First-principles data

Crystal	Symmetry	System	Theory	Remark	Result
trigonal Ti₃Fe₈Pt	P3m1	-	r2SCAN+rVV10	doubtful	DOS within ~0.4 eV of EF 0.744 states/eV per atom; degree of spin polarisation around EF -35.17 %; largest local spin magnetic moment μ_spin 2.658 μB
La2CuGa4Al3	C222	In substituting for Al (5-fold site), 1 in 9	r2SCAN+SOC	-	DOS within ~0.4 eV of EF 0.283 states/eV per atom
monoclinic Sc₅AsSe₅	C2/m	-	PBEsol	-	DOS within ~0.4 eV of EF 0.327 states/eV per atom
monoclinic Ca₅Al₄	C2/m	substitutional Cd on the Al site (Cd_Al) (next to 1 Al), 1 out of 16	r2SCAN	-	DOS within ~0.4 eV of EF 0.679 states/eV per atom
tetragonal Cr₂Pd₉Sb	P4/mmm	neutral Pd-site vacancy (V_Pd) (site 4 of 4), 24-atom supercell	optB86b-vdW	-	DOS within ~0.4 eV of EF 0.998 states/eV per atom; degree of spin polarisation around EF 48.15 %; net magnetic moment of the simulation cell (spin only) 12.43 μB; largest local spin magnetic moment μ_spin 3.158 μB
tetragonal Ti₃Pd₅	P4/mmm	substitutional Ni on the Ti site (Ni_Ti) (next to 9 Pd and 5 Ti), 1 out of 12	LDA	-	DOS within ~0.4 eV of EF 0.728 states/eV per atom
L12 Ni₃Ge	Pm3̄m	substitutional Ru on the Ge site (Ru_Ge), 1 out of 8	PBEsol	-	DOS within ~0.4 eV of EF 0.866 states/eV per atom; degree of spin polarisation around EF -4.21 %; net magnetic moment of the simulation cell (spin only) 2.661 μB; largest local spin magnetic moment μ_spin 0.900 μB
hexagonal Ca₅Ir₃S₉O₃	P6̄2m	-	r2SCAN	doubtful: the cells may be in different spin or electronic states, so their differences needn't come from the stated change	DOS within ~0.4 eV of EF 0.471 states/eV per atom
Ti4N3	I4/mmm	C substituting for N (site 2 of 2), 16.7% C	optB86b-vdW	-	DOS within ~0.4 eV of EF 0.572 states/eV per atom
orthorhombic tin(II) sulfide (SnS)	Amm2	substitutional Al on the Sn site (Al_Sn) (4-fold site), x_Al = 8.33%	optB88-vdW	-	DOS within ~0.4 eV of EF 0.178 states/eV per atom
TaPt2Pd	Pmmn	-	HSE06	-	DOS within ~0.4 eV of EF 0.337 states/eV per atom
cubic UNi₄Al	F4̄3m	-	AM05	-	DOS within ~0.4 eV of EF 1.710 states/eV per atom
tetragonal LaIr₂Ge₂	P4/nmm	neutral Ge-site vacancy (V_Ge) (5-fold site), 30-atom supercell	EV93	-	DOS within ~0.4 eV of EF 0.540 states/eV per atom
cubic MgNi₂Al	Fm3̄m	neutral Al-on-Mg antisite defect (Al_Mg), 32-atom supercell	r2SCAN	-	DOS within ~0.4 eV of EF 0.536 states/eV per atom
tetragonal ZrIrRhIn	I4̄m2	neutral Ir-site vacancy (V_Ir), 32-atom supercell	r2SCAN	-	DOS within ~0.4 eV of EF 0.337 states/eV per atom
orthorhombic Mn₅Fe₃	Cmmm	substitutional Al on the Fe site (Al_Fe) (next to 4 Fe and 8 Mn), 1 out of 12	PBEsol	doubtful	DOS within ~0.4 eV of EF 1.138 states/eV per atom; degree of spin polarisation around EF -7.99 %; net magnetic moment of the simulation cell (spin only) 2.717 μB; largest local spin magnetic moment μ_spin 1.666 μB
ε-titanium(II) oxide	-	substitutional Mg on the Ti site (Mg_Ti) (6-fold site), 1 out of 18	PBEsol	-	DOS within ~0.4 eV of EF 0.174 states/eV per atom
Ta2Se	P4/nmm	Mg substituting for Ta (13-fold site), 1 in 16	rVV10	-	DOS within ~0.4 eV of EF 0.467 states/eV per atom
trigonal TiPdGe	P31m	substitutional Zr on the Ti site (Zr_Ti), 1 out of 9	PBEsol	-	DOS within ~0.4 eV of EF 0.625 states/eV per atom
HfNiGe	Pnma	-	PBEsol	-	DOS within ~0.4 eV of EF 0.396 states/eV per atom
tetragonal Sc₄RuAg	P4/mmm	neutral Sc-site vacancy (V_Sc) (next to 4 Ag and 9 Sc), 24-atom supercell	r2SCAN+SOC	-	DOS within ~0.4 eV of EF 0.888 states/eV per atom
Cr2Pd4AgAu	I4/mmm	-	optB88-vdW	-	DOS within ~0.4 eV of EF 0.875 states/eV per atom; degree of spin polarisation around EF 66.91 %; largest local spin magnetic moment μ_spin 3.323 μB
tetragonal Pd₇GaAs₂	I4/mmm	neutral As-site vacancy (V_As), 30-atom supercell	PBEsol	-	DOS within ~0.4 eV of EF 0.394 states/eV per atom
trigonal Nb₄MoCN₄	P3m1	-	MS-PBEl	-	DOS within ~0.4 eV of EF 0.177 states/eV per atom
trigonal ZrTa₅Al₂C₄	P3̄m1	substitutional vanadium on the Ta site (site 3 of 3), 1 out of 20	optPBE-vdW	-	DOS within ~0.4 eV of EF 0.302 states/eV per atom
rhombohedral zinc metal (Zn)	R3̄m	substitutional Cd impurity (Cd_Zn) (site 1 of 2), x_Cd = 8.33%	HISS	doubtful: the result may owe much to the strain of another method's geometry	DOS within ~0.4 eV of EF 0.172 states/eV per atom
cubic CrAl₇	Fm3̄m	neutral Al-on-Cr antisite defect (Al_Cr), 32-atom supercell	rev-vdW-DF2	-	DOS within ~0.4 eV of EF 0.480 states/eV per atom; degree of spin polarisation around EF -4.19 %; net magnetic moment of the simulation cell (spin only) 9.017 μB; largest local spin magnetic moment μ_spin 2.685 μB
orthorhombic InNiO₃	Pnma	-	r2SCAN+rVV10	-	DOS within ~0.4 eV of EF 0.147 states/eV per atom; degree of spin polarisation around EF 99.01 %; largest local spin magnetic moment μ_spin 0.964 μB
trigonal Cu₂Al₃	P3̄m1	substitutional Pd on the Cu site (Pd_Cu), 1 out of 12	MGGAC	-	DOS within ~0.4 eV of EF 0.231 states/eV per atom
monoclinic Co₄CuAl₅	C2/m	-	r2SCAN	-	DOS within ~0.4 eV of EF 0.510 states/eV per atom
rhombohedral Mg₈LaSb₆	R3̄	substitutional As on the Sb site (As_Sb), 1 out of 12	optB86b-vdW	-	DOS within ~0.4 eV of EF 0.232 states/eV per atom
Ru11Rh3	P3m1	-	rev-vdW-DF2	-	DOS within ~0.4 eV of EF 0.958 states/eV per atom